Simulation summary

Formula; Space group; System; Theory; Remark; Result
the gas-phase dissociative ionization e⁻ + YCl3(OH2) → YCl3 + H2O⁺ + 2 e⁻; -; -; r2SCAN-D4//ωB97X-D3(BJ); not checked against measurements; 0 K thermochemical threshold energy 13.53 eV
reaction Ru(Me-amd)2* + O* → Ru(Me-amd)* + CH3NC(CH3)(O)NCH3* on Ru(0001); -; Me-amd: N,N'-dimethylacetamidinate; optB88-vdW//rev-vdW-DF2; this method puts whole depositions too far uphill; reaction energy with each species adsorbed separately 1.33 eV
β-ZrF4(-111); -; reaction Zr* + 4 F* + C2H6(g) → Zr vacancy + ZrF3(C2H5)(g) + HF(g) at a top Zr atom (originally bonded to 6 F), 1.80 nm² cell; RPBE//r2SCAN+rVV10; r2SCAN+rVV10 missed its lab check on which materials etch; energy change of the overall reaction per etched atom 2.95 eV
amorphous Si3N4 with 4.3 NH2 and 4.3 NH per nm²; -; "reaction [C8H17O3P]H* + MoCl5 → [C8H17O3P]MoCl4* + HCl at a full inhibitor layer of octylphosphonic acid (bound by OctPO3H2 + NH2* → PC8H18O3* + NH3; 4.3 per nm²), less one molecule per cell,, 1.16 nm² cell, gas at 10 Pa"; transition-state theory on rev-vdW-DF2//r2SCAN+rVV10; "not checked against measurements; an unconfirmed saddle; its edge-sharing tetrahedra may be unusually reactive; one patch of a glass that a learned potential made; the reference layer relaxed to a lower form; the slab has a lower form; with estimated vibrations"; "k_B T² d ln k/dT for the reaction from the adsorbed state at 400 °C 0.97 eV; log10 of the forward rate constant from the adsorbed state (s⁻¹) at 400 °C 4.6; log10 of the fraction of impinging molecules that react at 400 °C -9.6"
wurtzite-type AlN with calcium substituted on 12.5% and germanium on 12.5% of the cation sites; -; cell and ions relaxed to zero stress, single Al₃₆Ca₆Ge₆N₄₈ SQS cell; DFT (PBEsol); the same calculation in r2SCAN+rVV10 missed its lab check; kt² 6.8 %
an O vacancy in amorphous Ga-Zn oxide (Ga:Zn = 5:1); -; -; r2SCAN + transition-state theory; "a learned potential made the glass; not checked against measurements"; SD over samples of the activation energy for defect diffusion (charge +2, 100–400 °C) 0.25 eV
hydroxylated monoclinic ZrO2(-111), with 4.5 bridging OH per nm²; -; "surface Zr atom (bonded to 6 O, and to O of the adsorbate; 1.7 Å below the adsorbate-free surface's top heavy atom) beside intact adsorbed EtOH, coverage 0.75 per nm²"; HSE06 ΔSCF on r2SCAN+rVV10 geometries; "its lab check passed, but had no case like this; its calibration, in a metal, may not carry over; a bond of the surface opens; less sure for a transition metal in a compound"; E_B(Zr 3d5/2) (adsorbate-free surface E_vac = 0, calibrated to one experimental line) 186.18 eV
α-cristobalite SiO2(101) with 4.9 single silanols per nm²; -; "Cl atom (in C3H8ClOSi; bonded to Si) of the adsorbed product of the step O-Si(nPr)Cl2* + H2O → O-Si(nPr)Cl(OH)* + HCl (earlier: Si(nPr)Cl3 binds at O-H and loses Cl as HCl), coverage 0.61 per nm²"; PBEsol ΔSCF on r2SCAN+rVV10 geometries; "its lab check passed, but had no case like this; the product may have lower forms"; E_B(Cl 2p3/2) (adsorbate-free surface E_vac = 0, calibrated to one experimental line) 205.39 eV
aqueous conversion of [In(C4H5NO4)(H2O)3]⁺ (octahedral, singlet, ligand bound by 1 amine N and 2 carboxyl O) to [In(C4H5NO4)(H2O)4]⁺ (capped trigonal prismatic, singlet, ligand bound by 1 amine N and 2 carboxyl O); -; "balanced by liquid water; ligand, in any protonation state: L-aspartate"; ωB97M-V/SMD//B3LYP-D4 with no outer waters; not checked against measurements; ΔG° at 25 °C 12.3 kJ/mol
gas-phase reaction CuCl(py) → CuCl + pyridine; -; py: pyridine; a collision-limit estimate on PBE0-D3(BJ); not checked against measurements; "log10(k∞,max/s⁻¹) at 200 °C -2.7; log10(k∞,max/s⁻¹) at 300 °C 0.9; log10(k∞,max/s⁻¹) at 400 °C 3.4"
aminated monoclinic HfO2(001), with 3.8 bridging NH2 and 3.8 bridging OH per nm²; -; "O atom (in ClMoO2; bonded to Mo) of the adsorbed product of the step N-H* + MoO2Cl2 → N-MoO2Cl* + HCl, coverage 0.95 per nm²"; PBEsol ΔSCF on r2SCAN+rVV10 geometries; "its lab check passed, but had no case like this; the surface is metastable, as it has a lower form; the product may have lower forms"; "E_B(O 1s) (adsorbate-free surface E_vac = 0, calibrated to one experimental line) 535.19 eV; O 1s chemical shift referenced to the substrate's own O 1s line 0.38 eV"
gas-phase reaction [GaH3]2 → 2 GaH3; -; -; a collision-limit estimate on PBE0-D3(BJ); not checked against measurements; "log10(k∞,max/s⁻¹) at 200 °C 4.5; log10(k∞,max/s⁻¹) at 300 °C 6.6; log10(k∞,max/s⁻¹) at 400 °C 8.0"
reaction CBr₃I(g) + e⁻ → CBr₂I⁻(g) + Br(g); -; -; CCSD(T)//ωB97X-D3(BJ); not checked against measurements; 0 K thermochemical threshold energy -0.19 eV
HfO₂ in the polar orthorhombic phase (space group Pca2_1, No. 29) with uncompensated V_O on 3.12% of O sites; -; (111) film at -2% biaxial strain, Hf32O62 cell, uniform polarization reversal through the tetragonal structure; DFT (PBEsol); not checked against measurements; "polarization reversal barrier 65.0 meV per formula unit; ΔE between final and initial polarization states, E_final − E_initial, with dopants kept on their original sites -1.2 meV per formula unit; ½ΔP on switching, c-axis component 59.9 μC/cm2"
an O vacancy in a stack of amorphous HfO2 between Ru(0001) electrodes; -; 2.2 Å from the electrode's outer plane at interface 1, at a site bonded to 3 Hf + 1 Ru, 10.5×10¹³ per cm²; DFT (PBEsol); "one site in one model; includes a wider rearrangement of the stack; not checked against measurements"; "E_f at the electrode's E_F (O₂ molecule reference) 3.88 eV; O scavenging energy, site to electrode interstitial (negative if favorable) 4.67 eV; reaction energy for moving this site's oxygen atom to the nearer interface (negative = exothermic) 0.26 eV"
exchange reaction Si(CH₃)₃(N(CH₃)₂) (g) + AlH₃ (g) → SiH(CH₃)₂(N(CH₃)₂) (g) + AlH₂(CH₃) (g); -; -; r2SCAN-D4//ωB97X-D3(BJ); not checked against measurements; enthalpy change from reactants to products at 298 K 0.8 kJ/mol
zinc-blende SiC; -; Sn(Si) center, uncharged defects, concentration 1×10^20 cm^-3; r2SCAN + T-matrix and Boltzmann transport; "this method missed its lab check; may not be converged in the phonon mesh"; "phonon thermal conductivity at 300 K with mean free paths limited to 20 nm by boundary scattering 30.9 W/m·K; phonon thermal conductivity at 300 K with mean free paths limited to 100 nm by boundary scattering 68.2 W/m·K; phonon thermal conductivity at 300 K with mean free paths limited to 1000 nm by boundary scattering 108 W/m·K"
the aqueous reaction HF + SiH(OH)(GeH3)2 → SiHF(OH)(GeH3) + GeH4; -; undissociated molecules at 1 mol/L in pure water, no explicit solvent; DLPNO-CCSD(T)/CBS//B3LYP-D4 plus ωB97M-V/SMD solvation; "checked against only a few measurements; the continuum hydrates HF too weakly"; change in Gibbs energy on reaction at 25 °C -124.3 kJ/mol
HfO₂/SiO₂:N/Si(001); -; "O atom (bonded to 1 Si at 1.63 Å and 2 Hf at 2.26 to 2.30 Å; 1.8 Å into the amorphous SiO2 from the SiO2/HfO2 interface nearest the channel's upper face) in a stack"; hybrid DFT (HSE06); one small model of the interface; IAO atomic charge of oxygen in the electronic ground state -0.87 e
reaction SiOI(g) + e⁻ → SiO⁻(g) + I(g); -; -; CCSD(T)//ωB97X-D3(BJ); not checked against measurements; 0 K thermochemical threshold energy 0.35 eV
amorphous Ga-Zn mixed oxide with a molar Ga-to-Zn ratio of 1:2; -; "O atom (bonded to 2 Ga; to 2 Ga and 1 Zn without the defect; 1.43 Å from the defect) at interstitial H (charge -1; as a hydroxyl; nearest metals Zn at 2.3 Å, Zn at 2.4 Å, Ga at 2.6 Å, Ga at 2.6 Å and Ga at 2.9 Å)"; LAK on r2SCAN geometries; "such values missed their lab check; a learned potential made the glass; metals trap two of the electrons, and in HSE06 such forms are almost never as stable as charge +1"; C_Q (e²qQ/h) of ¹⁷O -5.32 MHz
free pair of neutral carbon and zinc atoms; -; most stable electronic state found, E = 0 for the dissociated atoms; scalar-relativistic Hartree-Fock; not checked against measurements; "V(r = 0.9 Å) 44.91 eV; V(r = 1 Å) 29.46 eV; V(r = 1.1 Å) 19.63 eV; V(r = 1.2 Å) 12.63 eV; V(r = 1.3 Å) 7.749 eV; V(r = 1.4 Å) 4.445 eV"
vapor-phase ligand metathesis of BCl₃ with SiH₂Cl₂ giving BHCl₂ and SiHCl₃; -; -; ωB97M-V//ωB97X-D3(BJ); not checked against measurements; "enthalpy change from reactants to products at 298 K -21.3 kJ/mol; Gibbs free energy of reaction at 100 °C and 1 bar -23.3 kJ/mol; Gibbs free energy of reaction at 200 °C and 1 bar -23.8 kJ/mol; Gibbs free energy of reaction at 300 °C and 1 bar -24.3 kJ/mol; Gibbs free energy of reaction at 400 °C and 1 bar -24.8 kJ/mol"
β-Ga2O3; C2/m; interstitial Ag, in the lowest form on its migration path; DFT (PBEsol); not checked against measurements; "relaxation volume for q = +1, E_F at the VBM 17.1 Å³; relaxation volume in charge state +1 with the Fermi level at the conduction band minimum 24.4 Å³"
the Σ7 (21-30)[0001] symmetric tilt grain boundary in hcp Re; -; -; r2SCAN + Landauer transport; this method missed its lab check; "areal resistance 1.07 fΩ m²; average electron reflection coefficient 54.5 %; Landauer conductance per unit area 0.5068 ×10¹⁵ S/m²"
Si₃H₈ adspecies on the Si termination of tetragonal MoSi₂(112); -; -; detailed balance with unit sticking on r2SCAN+rVV10//rev-vdW-DF2; the same calculation in rev-vdW-DF2 missed its lab check on binding energies; "log10 k_des(200 °C) in s⁻¹ 11.4; log10 k_des(300 °C) in s⁻¹ 12.2; log10 k_des(400 °C) in s⁻¹ 12.7"
reaction MoO₂Cl₂* + Al* → MoO₂Cl* + AlCl* on the Mo(111) surface; -; -; optB88-vdW//rev-vdW-DF2; the same calculation in rev-vdW-DF2 missed its lab check; activation energy E_a (reference: reactants adsorbed separately) 0.52 eV
ClF₃ on the bare (001) surface of TiSi₂ in the C54 structure; -; coverage 0.64 per nm², reacted: split into Cl (on Ti) and 3 × F (on Ti), 3 Cl-F bonds opened; rev-vdW-DF2; "not checked against measurements; the thin slab distorts; the surface is metastable, as it has a lower form"; reaction energy for chemisorption from the gas, with reaction at the surface (negative = exothermic) -14.26 eV
amorphous InGaZnO4 (cooled at 3 K/ps); -; Ga atom (bonded to 4 O at 1.83 to 1.89 Å), defect-free, quenched sample 2; DFT (r2SCAN); "such values missed their lab check; a learned potential made the glass"; "⁷¹Ga quadrupolar coupling constant C_Q -6.1 MHz; electric-field-gradient (EFG) asymmetry η 0.55"
t-ZrO₂:Sr (P42/nmc) with 3.12% Sr on the cation sublattice and 1.56% charge-compensating V_O on the O sublattice; -; coherent with the (001) plane of the polar phase at -1% biaxial strain, in its own most stable orientation, one SQS supercell (Zr₃₁SrO₆₃); r2SCAN+rVV10; -; "average Z*_Born(Sr) 2.64 e; average Z*_Born(Zr) 5.42 e; average Z*_Born(O) -2.71 e"
adsorbed antimony cluster of 6 atoms on graphene; -; lowest in energy among the flat-lying isomers; r2SCAN+rVV10; the flat form isn't level; "r_min(Sb-Sb) within the cluster 2.66 Å; shortest distance to a surface C atom 3.59 Å; Q_Bader of the cluster 0.06 e; cluster-projected net spin moment, Hirshfeld scheme 0.0 μB; cluster–substrate binding energy excluding the relaxation of the detached cluster (positive = bound) 0.84 eV"
gas-phase dissociative electron attachment e⁻ + Co(MeCp)H → Co(MeCp) + H⁻; -; -; PBE0-D3(BJ)//ωB97X-D3(BJ); not checked against measurements; 0 K thermochemical threshold energy 2.42 eV